First-principles data

PBE gives Ge-III(001) (hydrogen-terminated film, 5.4 Å thick) a centre-to-centre vertical distance between the film's highest and lowest atoms other than hydrogen of 3.998 Å and a closest contact distance among atoms other than hydrogen of 2.442 Å.

PBEsol gives Sn(0001) (space group P63/mmc, no. 194) (hydrogen-terminated film, 15.1 Å thick) a centre-to-centre vertical distance between the film's highest and lowest atoms other than hydrogen of 12.14 Å and a closest contact distance among atoms other than hydrogen of 2.813 Å.